Simulation summary

- Ti4C2AsTe (P-6m2): r2SCAN permittivity at 633 nm (ε1) 3.5, permittivity at 633 nm (ε2) 16
- Sr4HfN4 (P-1): r2SCAN volume 20 Å³/atom
- Ca3ZrRh4 (P4/mmm): r2SCAN volume 19 Å³/atom
- CuAu4Zn3 (I4/mmm): r2SCAN states at the Fermi level per eV per atom of its element (Cu 3d) 0.099, states at the Fermi level per eV per atom of its element (Au 5d) 0.064, states at the Fermi level per eV per atom of its element (Zn 3d) 0.006
- SrLa5Sn3 (P63/mcm): r2SCAN states at the Fermi level per eV per atom of its element (Sr 4d) 0.42, states at the Fermi level per eV per atom of its element (La 5d) 0.64, states at the Fermi level per eV per atom of its element (La 4f) 0.076, states at the Fermi level per eV per atom of its element (Sn 5s) 0.014, states at the Fermi level per eV per atom of its element (Sn 5p) 0.15
- Hf2CrZn (P4/mmm): r2SCAN energy of formation -0.1 eV/atom
- LiTlIrF6 (C2/c): r²SCAN shifted to the HSE06 gap calculated onset above band gap 0.00 eV, onset of direct absorption at 10 per μm 3.94 eV, direct absorption at 589 nm 3.1 per μm, efficiency of an ideal solar cell 0.5 μm thick by direct absorption 13.2 %
- Rb3Li2VF9 (C2/m): r²SCAN+U magnetisation 0.053 T